Computed values

SiHCl3* → SiCl3* + H* on C-precovered, Si-terminated Mo3Si(110) (8.9 C/nm²), A = 1.35 nm² by optB88-vdW//rev-vdW-DF2 (remark: the same calculation in rev-vdW-DF2 missed its lab check on clean surfaces' barriers; the surface itself rearranges; an adsorbed state may be short-lived; may include a further rebuilding of the surface) => activation barrier for the back reaction starting from separately adsorbed products 1.75 eV
Mo(PF3)6* dissociation into Mo(PF3)5* and PF3* on I-precovered Mo(110) (3.4 I/nm²), A = 1.75 nm² by optB88-vdW//rev-vdW-DF2 (remark: the same calculation in rev-vdW-DF2 missed its lab check on clean surfaces' barriers; an adsorbed state may be short-lived; the barrier may be too high, as the path starts above the reactants' lowest state; only an estimate, as no saddle converged) => activation barrier for the back reaction starting from separately adsorbed products 3.50 eV
reaction Ni(dmap)* → Ni* + dmap* on Ni/Si-terminated NiSi(111) precovered with 10.4 O per nm², 1.16 nm² cell, dmap: 1-dimethylamino-2-propoxide by r²SCAN+rVV10//rev-vdW-DF2 (remark: the same calculation in rev-vdW-DF2 missed its lab check on clean surfaces' barriers; the surface itself rearranges; the layer rearranges into a lower form than its reference; an adsorbed atom has sunk below the surface; the layer has a lower arrangement that the search missed; the search may have missed a lower arrangement of the layer; may include a further rebuilding of the surface; only an estimate, as no saddle converged) => activation barrier for the back reaction starting from separately adsorbed products 1.62 eV
Ir(PF3)* → Ir* + PF3* (IrSi(011), b < a < c, Si-terminated, precovered with 16.5 Si nm⁻²), A = 1.57 nm² by RPBE//rev-vdW-DF2 (remark: the surface itself rearranges; only an estimate, as no saddle converged) => activation barrier for the back reaction starting from separately adsorbed products 0.05 eV
SiClF3* dissociation into SiF3* and Cl* on the Si-terminated (112) surface of tetragonal WSi2 with 9.6 preadsorbed F atoms per nm², A = 1.24 nm² by r²SCAN+rVV10//rev-vdW-DF2 (remark: the same calculation in rev-vdW-DF2 missed its lab check on clean surfaces' barriers; the surface itself rearranges; the layer rearranges into a higher form than its reference, and a lower one may exist; an adsorbed state may be short-lived; the barrier may be too high, as the path starts above the reactants' lowest state; may include a further rebuilding of the surface) => activation barrier for the back reaction starting from separately adsorbed products 1.91 eV
N2H4* + F* → NH2NH* + HF* on Ru(0001) predosed to 11.8 F per nm², A = 1.02 nm² by optB88-vdW//rev-vdW-DF2 (remark: the same calculation in rev-vdW-DF2 missed its lab check on clean surfaces' barriers; an adsorbed state may be short-lived) => activation barrier for the back reaction starting from separately adsorbed products 1.10 eV
HCOOH* → CHOH* + O* on Rh(211) already carrying 2.8 × 10¹⁴ CH2CHCH2/cm², A = 1.07 nm² by optB88-vdW//rev-vdW-DF2 (remark: the same calculation in rev-vdW-DF2 missed its lab check on clean surfaces' barriers; the layer rearranges into a higher form than its reference, and a lower one may exist; the barrier may be too high, as the path starts above the reactants' lowest state) => activation barrier for the back reaction starting from separately adsorbed products 0.93 eV
CH3CH2I* → CH3CHI* + H* on Ir(111) already carrying 4.8 × 10¹⁴ I adatoms/cm², A = 1.03 nm² by rev-vdW-DF2 (remark: this method missed its lab check on clean surfaces' barriers; an adsorbed state may be short-lived) => activation barrier for the back reaction starting from separately adsorbed products 0.83 eV